The reaction N-H* + InCp → N-In* + CpH (first ligand exchange) on (0001) face of β-Si₃N₄ bearing 6.0 NH₂ and 6.0 NH per 100 Å² (cell area 1.50 nm²) was studied in HSE06-D3(BJ)//r²SCAN+rVV10 with a ωB97M-V cluster correction (remark: not checked against measurements), where its adsorption energy before reaction (negative if bound) equals -0.51 eV, its reaction energy (from the separated reactants to the separated products) equals 0.77 eV, its reaction energy (from the separated reactants to the adsorbed products, before desorption) equals 0.31 eV and its desorption energy of the gaseous product equals 0.46 eV.
Within r²SCAN+rVV10, the reaction Si3H8(g) → SiH(SiH3)2* + H* (dissociative adsorption; SiH(SiH3)2 goes to the Ge rest atom and H to the Ge adatom) at an adatom and the nearest rest atom (bare Ge and bare Ge) on clean Ge(111)-2×2 with adatoms (1.66 nm² cell) (remark: not checked against measurements) is found to have an adsorption energy before reaction (negative if bound) of -0.46 eV and a reaction energy (from the separated reactants to the product) of -0.40 eV.
The etch step NF3(g) → 2 F (each on 1 Ti) + NF (on 1 O), with the surface's Ti-O parted (NF3 breaking its N-F bond) on bare (110) surface of rutile TiO₂ (1.15 nm² supercell) was studied in ωB97M-V//r²SCAN+rVV10 (remark: not checked against measurements; sensitive to the slab's thickness), where its adsorption energy before reaction (negative if bound) equals -0.49 eV and its reaction energy (from the separated reactants to the product) equals -3.92 eV.
The etch step Br2(g) → Br (on 1 Hf and 1 O) + Br (on 2 Hf), with the surface's Hf-O formed, and Hf-O parted (Br2 breaking its Br-Br bond) on unmodified (001) face of monoclinic-phase HfO₂ (1.06 nm² supercell) was studied in RPBE//r²SCAN+rVV10 (remark: not checked against measurements; the surface is metastable, as it has a lower form), where its adsorption energy before reaction (negative if bound) equals -0.34 eV and its reaction energy (from the separated reactants to the product) equals -0.16 eV.
Within RPBE//r²SCAN+rVV10, the etch step (*CH2)(*O)2SiF + CH3F(g) → (*CH2)(*O)SiF2 + *OCH3 (CH3F breaking the Si-O back bond; CH2 in place of one of the site's O neighbours) on hydroxylated α-cristobalite SiO₂(101) (4.9 OH/nm², single silanols) (cell area 1.63 nm²) (remark: not checked against measurements) is found to have an adsorption energy before reaction (negative if bound) of -0.06 eV, a reaction energy (from the separated reactants to the product) of 1.67 eV and a reaction energy (from the separated reactants to the product, at the best site found) of 1.23 eV.
The reaction NH3(g) → NH2* + H* (dissociative adsorption) at two top atoms that face each other across a trough (bare Si and bare Si) on otherwise H-covered Si(110) (1.25 nm² cell) was studied in rev-vdW-DF2//r²SCAN+rVV10 (remark: not checked against measurements), where its adsorption energy before reaction (negative if bound) equals -1.67 eV and its reaction energy (from the separated reactants to the product) equals -2.45 eV.
Within rev-vdW-DF2//r²SCAN+rVV10, the reaction O-H* + Ge2H6 → O-GeH3* + GeH4 (first ligand exchange; GeH3 = germyl) on α-Al₂O₃(0001) hydroxylated to 15.3 bridging OH/nm² (cell area 1.37 nm²) (remark: not checked against measurements) is found to have an adsorption energy before reaction (negative if bound) of -0.36 eV, a reaction energy (from the separated reactants to the separated products) of 0.24 eV, a reaction energy (from the separated reactants to the separated products, at the best site found) of 0.00 eV, a reaction energy (from the separated reactants to the adsorbed products, before desorption) of -0.04 eV and a desorption energy of the gaseous product of 0.28 eV.
The reaction Si2H6(g) → SiH3* + SiH3* (dissociative adsorption; SiH3 goes to the In atom and SiH3 to the As atom) at a threefold atom at the trench's edge and the dimer atom that it bears (bare In and bare As) on clean InAs(001)-(2×4)β2 (2.96 nm² supercell) was studied in r²SCAN+rVV10 (remark: not checked against measurements), where its adsorption energy before reaction (negative if bound) equals -0.57 eV and its reaction energy (from the separated reactants to the product, at the best site found) equals -0.95 eV.
Within HSE06-D3(BJ)//r²SCAN+rVV10, the reaction O-H* + ZnEt2 → O-ZnEt* + C2H6 (first ligand exchange) on hydroxylated wurtzite ZnO(10-10) with 3.0 terminal OH, 3.0 bridging OH and 3.0 H₂O per nm² (1.34 nm² supercell) (remark: not checked against measurements) is found to have an adsorption energy before reaction (negative if bound) of -0.77 eV, a reaction energy (from the separated reactants to the separated products) of -1.54 eV, a reaction energy (from the separated reactants to the separated products, at the best site found) of -1.78 eV, a reaction energy (from the separated reactants to the adsorbed products, before desorption) of -1.80 eV and a desorption energy of the gaseous product of 0.26 eV.
The ligand transfer F* + SiBr(CH3)3 → Br* + SiF(CH3)3, which hands Br to a top Li atom (originally bonded to 5 F) on LiF(100) facet (1.18 nm² supercell) was studied in ωB97M-V//r²SCAN+rVV10 (remark: not checked against measurements), where its adsorption energy before reaction (negative if bound) equals -0.32 eV, its reaction energy (from the separated reactants to the adsorbed products, before desorption) equals 0.25 eV and its reaction energy (from the separated reactants to the separated products, in the surface's lowest form found) equals -0.13 eV.
The reaction SiH4(g) → SiH3* + H* (dissociative adsorption) at the two atoms of one dimer (bare Ge and bare Ge) on Si (001) (clean, 2x1, top 3 layers Ge) (2.36 nm² supercell) was studied in rev-vdW-DF2//r²SCAN+rVV10 (remark: not checked against measurements), where its adsorption energy before reaction (negative if bound) equals -0.33 eV and its reaction energy (from the separated reactants to the product) equals -1.11 eV.
The ligand transfer F* + Sn(acac)2 → acac* + SnF(acac), which hands acac to a top Y atom (originally bonded to 8 F) on YF₃(010) facet (1.66 nm² supercell) was studied in HSE06-D3(BJ)//r²SCAN+rVV10 (remark: not checked against measurements), where its adsorption energy before reaction (negative if bound) equals -1.20 eV, its reaction energy (from the separated reactants to the separated products) equals -0.21 eV, its reaction energy (from the separated reactants to the adsorbed products, before desorption) equals -1.51 eV, its desorption energy of the gaseous product equals 1.30 eV and its reaction energy (from the separated reactants to the separated products, in the surface's lowest form found) equals -0.39 eV.
The ligand transfer F* + AlCl(CH3)2 → CH3* + AlFCl(CH3), which hands CH3 to a top In atom (originally bonded to 3 O and 3 F) on In₂O₃(111) (bixbyite, Ia-3, fluorinated surface, 3.4 F/nm²) (1.78 nm² supercell) was studied in HSE06-D3(BJ)//r²SCAN+rVV10 (remark: not checked against measurements; the reagent may bind far more strongly at the surface's O), where its adsorption energy before reaction (negative if bound) equals -2.46 eV.
Within RPBE//r²SCAN+rVV10, the reaction AsH3(g) → AsH2* + H* (dissociative adsorption; AsH2 goes to the Ga atom and H to the As atom) at two bonded surface atoms (bare Ga and bare As) on clean GaAs(110), strained by −1.5% in its plane (1.31 nm² cell) (remark: not checked against measurements) is found to have an adsorption energy before reaction (negative if bound) of -0.04 eV, a reaction energy (from the separated reactants to the product) of 0.44 eV and a reaction energy (from the separated reactants to the product, at the best site found) of -0.11 eV.